DFT results

aqueous Si-H bond oxidation with AcOOH as the oxidant in the Si(GeH3)2F-H cluster used to model SiGe, microsolvated by 3 additional H2O, c(etchant) = 1 mol/L, oxidation in multiple steps / r2SCAN-D4/SMD//B3LYP-D4 (remark: this method missed its lab check) / Gibbs energy of the reactant complex relative to the separated reactants (25 °C) 23.8 kJ/mol / Gibbs energy of the first transition state relative to the separated reactants (Si-O forms and 2 H transfers, 25 °C) 34.4 kJ/mol / Gibbs energy of the intermediate relative to the separated reactants (adduct, 25 °C) 30.5 kJ/mol / Gibbs energy of the second transition state relative to the separated reactants (H-O forms, Si-H breaks, O-O breaks and H transfer, 25 °C) 45.3 kJ/mol / Gibbs energy of the product complex relative to the separated reactants (25 °C) -416.4 kJ/mol
[SnCl2(OH)2(H2O)2] dissolved in water, octahedral, spin multiplicity 1 / ωB97M-V/SMD//B3LYP-D4 with no outer waters / lowest Wiberg bond order from Sn to Cl 0.67 / highest Wiberg bond order from Sn to Cl 0.68 / lowest Wiberg bond order from Sn to hydroxide 0.60 / highest Wiberg bond order from Sn to hydroxide 0.62 / lowest Wiberg bond order from Sn to water 0.27 / highest Wiberg bond order from Sn to water 0.28